compound & case & method & remark & result \\
\hline
Ti(CH$_3$)Cl$_3$* on Al$_3$Ti(110) (Al-terminated) with 17.9 Ti per nm² pre-adsorbed & 1.4 nm² cell & rev-vdW-DF2 & the surface itself rearranges; the program warned about an electronic state; the layer rearranges into a lower form than its reference; it may split as it lands & shortest Ti-Ti bond length at the adsorbate/surface interface 2.65 Å; d$_{min}$(C–Ti), adsorbate C to surface Ti 2.21 Å; d$_{min}$(Cl–Ti), adsorbate Cl to surface Ti 2.35 Å; length of the Ti–C bond in the adsorbed state 2.43 Å; length of the longest C-H bond within the adsorbed species 1.12 Å; length of the longest Ti-Cl bond within the adsorbed species 2.61 Å \\
TiF4 adsorbed on Al-terminated γ-TiAl(110) precovered with 8.8 CH3 per nm² & 1.37 nm² cell & rev-vdW-DF2 & the surface itself rearranges; the layer rearranges into a higher form than its reference, and a lower one may exist; the layer has a lower arrangement that the search missed; the search may have missed a lower arrangement of the layer; may include a further rebuilding of the surface; the layer is metastable & shortest Ti-Ti bond length at the adsorbate/surface interface 2.65 Å; d$_{min}$(Ti–Al), adsorbate Ti to surface Al 2.75 Å; d$_{min}$(F–Al), adsorbate F to surface Al 1.87 Å; length of the longest Ti-F bond within the adsorbed species 2.01 Å \\